Computed values

At the r2SCAN+rVV10//rev-vdW-DF2 level, the reaction Ru(CH2CHCHCH2)(PhEt)* + O* → Ru(PhEt)* + CH2CHCHCH2O* on Ru(0001) precovered with 7.5 O per nm² (1.59 nm² cell, PhEt: ethylbenzene) (remark: the same calculation in rev-vdW-DF2 missed its lab check on clean surfaces' barriers; the barrier may be far too high, as the path may not begin at the reactant's lowest pose; the clean surface was searched harder than the layer; only an estimate, as no saddle converged; the clean surface's cell may differ in width; the clean surface's value is doubtful; it binds differently on the clean surface) shows a transition-state energy relative to that on the clean surface, both referenced to the gas phase of 1.87 eV.
At the optB88-vdW//rev-vdW-DF2 level, the reaction (CH3)2NNH2* → CH3N(CH2)NH2* + H* on Ir(111) precovered with 1.9 hfac per nm² (1.61 nm² cell, hfac: hexafluoroacetylacetonate) (remark: the same calculation in rev-vdW-DF2 missed its lab check on clean surfaces' barriers; the clean surface's cell may differ in width) shows a transition-state energy relative to that on the clean surface, both referenced to the gas phase of -0.37 eV.
At the rev-vdW-DF2 level, the reaction RhCp(CO)2* → Rh(cyclo[CCHCHCHCH])(CO)2* + H* on Rh(211) precovered with 7.9 O per nm² (A = 1.78 nm²) (remark: this method missed its lab check on clean surfaces' barriers; the layer rearranges into a higher form than its reference, and a lower one may exist; the clean surface was searched harder than the layer) shows a transition-state energy relative to that on the clean surface, both referenced to the gas phase of 2.95 eV.